DFT results

crystal  symmetry  case  functional  remark  result
O vacancy with added N near the amorphous SiO2/amorphous InGaZnO4 interface  -  in the amorphous InGaZnO4, 0.8 Å away from interface 1  HSE06  one site in one model  length of the N atom's shortest bond, to O (charge state +4) 1.261 Å
SiC  P63mc  interstitial Si at the C core of the basal 90° Shockley partial, 4H polytype, Burgers vector 1/3⟨1-100⟩, line along ⟨11-20⟩, glide plane (0001), core structure: glide set, with the single-period reconstruction, one defect per 12.3 Å of line  HSE06 on r2SCAN geometries  not checked against measurements  most stable charge state (at the core, Fermi level at mid-gap) 0.00 e; most stable charge state (in the bulk, Fermi level at mid-gap) 2 e; transition level above the bulk valence band (+1/0, at the core) 1.43 eV; transition level above the bulk valence band (+3/+2, in the bulk) 0.87 eV; transition level above the bulk valence band (+2/0, in the bulk) 2.17 eV
AlNTi2  P6_3/mmc, hexagonal  silver diffusion by exchange with a vacancy, substituting for Al, as a complex with a vacant Al site  RPBE on r2SCAN geometries  the same calculation in r2SCAN missed its lab check  activation energy of diffusion at a fixed vacancy concentration 0.73 eV
OH-terminated α-cristobalite SiO2(101) with 4.9 OH nm⁻² as single silanols  -  reaction O-H* + Si(OMe)4 + NH3 → O-Si(OMe)3* + MeOH + NH3 (first ligand exchange), 1.63 nm² surface cell  HSE06-D3(BJ)//r2SCAN+rVV10  -  calculated gap of the thin slab with its surface states (before the step) 7.75 eV; highest occupied level of the slab (before the step, relative to vacuum) -9.20 eV; lowest unoccupied level of the slab (before the step, relative to vacuum) -1.44 eV; calculated gap of the thin slab with its surface states (after the step, with any gaseous product gone) 7.41 eV; highest occupied level of the slab (after the step, with any gaseous product gone, relative to vacuum) -8.13 eV; lowest unoccupied level of the slab (after the step, with any gaseous product gone, relative to vacuum) -0.72 eV
a-InGaZnO (In:Ga:Zn = 1:3:6)  -  O atom (bonded to 3 Zn; 2.97 Å from the defect) at an O vacancy with one H 4.0 Å away (charge -1; as H on metal; the missing O was bonded to 2 Ga and 2 Zn; the metals nearest to the vacant site are Ga at 1.3 Å, Zn at 1.8 Å, Zn at 2.0 Å, Zn at 3.1 Å and Ga at 3.6 Å)  r2SCAN  such values missed their lab check; a learned potential made the glass; metals trap two of the electrons, and in HSE06 such forms are almost never as stable as charge +1; includes a lasting rearrangement of the glass  quadrupole coupling C_Q of ¹⁷O 4.26 MHz; field-gradient asymmetry η 0.47
molybdenum  Im-3m, cubic  Ge randomly substituted for Mo, c = 12.0/100 per lattice site  r2SCAN on PBEsol geometries  -  rough share of the projected density of states at the Fermi level (on Mo) 97 %; rough share of the projected density of states at the Fermi level (on Ge) 3 %
adsorbed C2H4 on a bare monoclinic HfO2 (001) surface  -  adsorbed without dissociation, 0.95/nm²  r2SCAN+rVV10  the surface is metastable, as it has a lower form; a bond of the surface opens  net Bader charge on the adsorbate -0.03 e; vacuum level shift on adsorption -0.14 eV
fluorinated monoclinic HfO2(-111), with 18.3 F per nm²  -  reaction Hf(acac)2* + F* + Hacac(g) → Hf(acac)3* + HF(g) at a top Hf atom (originally bonded to 6 F; already out on the surface, 6.3 Å from its lattice site), in a rebuilt form of the surface, 1.31 nm² cell  rev-vdW-DF2//r2SCAN+rVV10  not checked against measurements; crowded by its periodic images; the surface has many rebuilt forms, and lower ones may exist; the surface is metastable, as it has a lower form  reaction energy of the ligand's uptake 0.02 eV